Calculated properties

With PET-OMat-S (machine-learned potential), we obtain for SnGeBi2Sb2Te8 in P2 a maximum zone-centre phonon frequency ω_max of the modelled cell of 148.9 cm^-1.